DFT results

compound & space group & case & functional & remark & result \\
\hline
α-AgGaO2 & R-3m & Ru substituting for Ga, 1 in 7 & PBEsol & - & computed E_LUMO − E_HOMO 0.000 eV \\
ZrV2SnSe8 & C2 & sheet, 2 layers & HSE06+D3(BJ) & - & highest spin magnetic moment among all atomic sites 1.298 μ_B \\
Ge6Ir7Mn4 & Im-3m & Mg substitutional on Mn (Mg_Mn), site fraction 1/8 & r2SCAN & not the ground state & N(E) within ~0.4 eV of EF 0.423 states/eV per atom; spin polarization near the Fermi level 27.46 %; net spin magnetisation per cell 32.37 μ_B; highest spin magnetic moment among all atomic sites 4.255 μ_B \\
MgPbSSe & P-6m2 & (11-20)-oriented surface, thickness t = 5.9 Å & r2SCAN & - & EA 4.22 eV \\